First-principles data

With PBEsol, we obtain for monoclinic TbInS2 (C2/m, monoclinic) a net magnetic moment μ of 1.5 Bohr magnetons per atom.

Calculations on the (010) surface of BaCaO2 (Pnma) (7.3 Å film) with HSE06 yield an electron affinity χ of 1.0 eV.

Calculations on orthorhombic ZrTaCo2Ni2 (Imm2, orthorhombic) with PET-OMat-S (machine-learned potential) yield a bulk modulus B of 190 GPa.

With rev-vdW-DF2, we obtain for the (101) surface of CaAgF4 (I41/a) (9.9 Å film) a vacuum work function of 7.1 eV.

With r²SCAN+rVV10, we obtain for Sn substituting for In in YScInN3 (Pmmn) (1 in 8) a substitutional energy of 1.2 eV.

With PBEsol, we obtain for a substitutional Pd impurity at the Co site (PdCo) in cubic ZrCoNiSn (F-43m, cubic) (1 out of 8) a substitutional energy of -0.7 eV.

Calculations on InAg6Ga (P4/mmm) with r2SCAN yield an electronic DOS in a window of about ±0.4 eV centered on the Fermi energy of 0.296 states/eV per atom.

With LDA, we obtain for a neutral Se vacancy (VSe) in trigonal CdZn3S3Se (P3m1, trigonal) (32-atom supercell, referenced to the pure elements) (remark: doubtful: it includes the strain energy of another functional's geometry) a ΔE_f of 2.1 eV.

With HSEsol, we obtain for Pt substituting for Fe (site 4 of 4) in Fe7Co5Ni2 (P4/mmm) (14.3% Pt) an electronic DOS in a window of about ±0.4 eV centered on the Fermi energy of 0.223 states/eV per atom, a spin polarization near the Fermi level of -3.12 %, a total spin moment per cell of 30.52 μ_B and a maximum local spin moment of 3.369 μ_B.

Calculations on orthorhombic Fe3Ir (Pmmn, orthorhombic) with r2SCAN (remark: doubtful: it relaxed to a cell whose proportions differ from the given one's by over 8%; without LO-TO splitting) yield a highest phonon wavenumber at q = 0 (without LO–TO splitting) of 295 cm-1.

Calculations on a neutral Si vacancy (site 3 of 3) in Co2Ni2Si3Ge5 (Cm) (36-atom cell, from the pure elements) with HSE06 (remark: doubtful: it includes the strain energy of another functional's geometry) yield a ΔE_f of 1.6 eV.

With GAM, we obtain for monoclinic Al3BAs2P2 (Cm, monoclinic) a speed of sound (longitudinal, polycrystalline) of 7.067 km/s, an isotropic aggregate V_S of 4.259 km/s and a θ_D from the mean sound velocity of 520.6 K.

With HISS, we obtain for a (001)-oriented surface of triclinic Mg2CuAs2O8 (P-1, triclinic) (12.4-Å-thick slab) an electron affinity χ of 4.4 eV.

With r²SCAN+rVV10, we obtain for a (010)-oriented surface of monoclinic GaAlS2Se (Cm, monoclinic) (11.2-Å-thick slab) a valence band maximum below the vacuum level of 6.3 eV.

Calculations on a neutral Co vacancy (VCo) (next to 1 Al and 7 Ga) in orthorhombic Co6Ga5Al (Cmmm, orthorhombic) (36-atom supercell, referenced to the pure elements) with r2SCAN yield a ΔE_f of 0.1 eV.

Calculations on cubic CoPtSi (F-43m, cubic) with PBEsol+DMFT yield a largest long-lived d-shell local moment in the paramagnetic state of 0.162 μ_B, a maximum equal-time d-shell moment of 1.377 μ_B and a mass enhancement m*/m of 1.366.